DFT results

With r2SCAN, we obtain for SmIr2B2 [Fddd] an energy of formation of -0.85 eV per atom.

With r2SCAN, we obtain for tetragonal NaNdTiO4 [P-421m, #113] an energy of formation of -3.22 eV per atom.

Calculations on monoclinic NaMn6(P3O10)(P2O7)2 [P21/m, #11] with r²SCAN+U yield an energy of formation of -2.47 eV per atom.

With HSE06, we obtain for trigonal Sr17Cu18HgP18 [P-3m1, #164] an energy of formation of -0.86 eV per atom.

With r²SCAN+U, we obtain for Zn3CoFe8O16 [P-4m2] an energy of formation of -1.68 eV per atom.

With r2SCAN, we obtain for rhombohedral LiCu3S3 [R3m, #160] an energy of formation of -0.46 eV per atom.

Calculations on orthorhombic NiGe [Pnma] (no spin) with r²SCAN+rVV10 yield an energy of formation of -0.28 eV per atom.

With r2SCAN, we obtain for Y2Si3O3N4 [P-421m] an energy of formation of -2.33 eV per atom.